Formula & Space group & Method & Result \\
\hline
CaMg2Ga6 & Immm & r2SCAN & mean Bader basin volume (Ca) 15.1 Å³; mean Bader basin volume (Mg) 6.4 Å³; mean Bader basin volume (Ga) 25.4 Å³ \\
BaIn₂Te₄ & No. 125 & r2SCAN+rVV10 & mean Bader basin volume (Ba) 29.3 Å³; mean Bader basin volume (In) 22.2 Å³; mean Bader basin volume (Te) 45.7 Å³ \\